r²SCAN predicts that a neutral Hf-on-Co antisite in HfCoP (Pnma) (24-atom cell, from the pure elements) has a formation energy of 2.9 eV. r2SCAN+rVV10 predicts that neutral Vac_O (site 3 of 5) in Fe9O10 (#2) (38-atom simulation cell, Fe-rich chemical potentials) (remark: not the ground state; doubtful: it includes the strain energy of another functional's geometry) has a formation energy of 0.8 eV. AM05 predicts that neutral C_i in CuPd5Se8 (#119) (relative to the pure elements, supercell of 28 atoms) (remark: doubtful: it includes the strain energy of another functional's geometry) has a formation energy of 3.3 eV. GGA-PBEsol gives neutral Ni_Al (next to 8 Al and 4 Mo) in Al5NiMo2 (#123) (relative to the pure elements, supercell of 32 atoms) a formation energy of 1.0 eV. SOGGA gives neutral Vac_Sn in SnPdS (#198) (relative to the pure elements, supercell of 24 atoms) a formation energy of 3.2 eV. MACE-MPA-0 (machine-learned potential) predicts that neutral Vac_Au (10-fold site) in Au5MgAs (#123) (relative to the pure elements, supercell of 28 atoms) has a formation energy of 0.3 eV. r²SCAN gives neutral Vac_Ba in FeLaBa2O6 (#225) (relative to the pure elements, supercell of 30 atoms) (remark: not the ground state) a formation energy of 8.9 eV. GGA-PBEsol predicts that a neutral Sc-on-Sr antisite in Sr2ScRuO6 (C2/m) (30-atom cell, from the pure elements) (remark: not the ground state) has a formation energy of -0.6 eV. r²SCAN gives neutral Ge_Sn in SnMo3Nb3Ge (#146) (relative to the pure elements, supercell of 32 atoms) a formation energy of -0.7 eV. HSE06+D3(BJ) predicts that neutral Vac_Ta (site 3 of 3) in MoTa3S7Se (#160) (relative to the pure elements, supercell of 36 atoms) (remark: doubtful: it includes the strain energy of another functional's geometry) has a formation energy of 6.8 eV. r²SCAN predicts that neutral Vac_As (site 3 of 3) in AuNi3La2As4 (#115) (relative to the pure elements, supercell of 40 atoms) has a formation energy of 1.0 eV. DFT-LDA gives neutral Au_i in EuGe2-type barium disilicide (27-atom simulation cell, Ba-rich chemical potentials) (remark: doubtful: it includes the strain energy of another functional's geometry) a formation energy of 0.8 eV. WC gives a neutral H interstitial in In2Ga5As6Sb (Cm) (42-atom cell, from the pure elements) (remark: doubtful: it includes the strain energy of another functional's geometry) a formation energy of 1.6 eV. MS1 predicts that neutral H_i in SnZn2Si2O8 (#12) (relative to the pure elements, supercell of 26 atoms) (remark: doubtful: it includes the strain energy of another functional's geometry) has a formation energy of 1.2 eV. r²SCAN gives neutral Vac_As (site 3 of 4) in Ga3BAs4 (#156) (relative to the pure elements, supercell of 32 atoms) a formation energy of 3.1 eV. GGA-PBEsol predicts that neutral Vac_Se in a sheet of Nb3Se2 (45-atom simulation cell, Nb-rich chemical potentials) has a formation energy of 1.1 eV. BEEF-vdW gives a neutral Y interstitial in Y2Pt3CuGa4 (P-4m2) (30-atom cell, from the pure elements) (remark: doubtful: it includes the strain energy of another functional's geometry) a formation energy of 2.0 eV. GGA-PBEsol gives neutral Vac_Ca in cubic perovskite cesium calcium hydride (relative to the pure elements, supercell of 40 atoms) a formation energy of 7.0 eV. GGA-PBEsol gives neutral Vac_Bi in BiFeO4 (#109) (relative to the pure elements, supercell of 36 atoms) (remark: doubtful: two programs disagree under PBEsol) a formation energy of 5.7 eV. HSE gives neutral Sc_Sb in CoSc4Sb (#15) (relative to the pure elements, supercell of 24 atoms) (remark: doubtful: it includes the strain energy of another functional's geometry) a formation energy of 3.4 eV. GGA-PBEsol gives neutral Vac_Co (next to 6 Al, 6 Co and 2 Ge) in Al3Co4Ge (#47) (relative to the pure elements, supercell of 32 atoms) a formation energy of 0.7 eV. PET-OMat-S (machine-learned potential) gives neutral Mn_Ta in Al2Ir2Mn2VTa (#115) (relative to the pure elements, supercell of 32 atoms) a formation energy of 0.8 eV. GGA-PBEsol gives neutral Vac_Ga (site 2 of 3) in Ga3InAsSb3 (#25) (relative to the pure elements, supercell of 32 atoms) a formation energy of 1.8 eV. PET-MAD-S 1.6 (machine-learned potential) gives neutral Zn_Ag in Zn2AgMg (#119) (relative to the pure elements, supercell of 32 atoms) a formation energy of 0.2 eV. r²SCAN predicts that neutral Vac_Rh in RhPdSrGe2 (#129) (relative to the pure elements, supercell of 30 atoms) has a formation energy of 2.2 eV. r2SCAN+D3(BJ)-ATM predicts that neutral Vac_Sr in ZnSrSbF (#129) (relative to the pure elements, supercell of 32 atoms) (remark: doubtful) has a formation energy of 4.1 eV. r²SCAN predicts that a neutral Pd vacancy in YFePdSi2 (I-4m2) (25-atom cell, from the pure elements) has a formation energy of 2.1 eV. GGA-PBEsol predicts that neutral In_Te (site 4 of 6) in a sheet of In2BiSbTe6 (relative to the pure elements, supercell of 20 atoms) has a formation energy of 1.5 eV. PET-OMat-S (machine-learned potential) predicts that neutral Va_N (next to 3 Hf, 1 N and 3 V) in VNb2HfN4 (#156) (relative to the pure elements, supercell of 32 atoms) has a formation energy of 2.2 eV. DFT-LDA predicts that a neutral Al-on-Ga antisite (site 2 of 3) in Ga3Al3P5Sb (P3m1) (36-atom cell, from the pure elements) (remark: doubtful: it includes the strain energy of another functional's geometry) has a formation energy of -0.1 eV. r²SCAN gives neutral Vac_Te (site 5 of 7) in Mo2W2STe7 (#156) (relative to the pure elements, supercell of 36 atoms) (remark: doubtful: it includes the strain energy of another functional's geometry) a formation energy of 1.7 eV. MACE-MPA-0 (machine-learned potential) predicts that a neutral S vacancy (site 8 of 8) in Mg2HgZn5S8 (P3m1) (64-atom cell, from the pure elements) has a formation energy of 4.1 eV.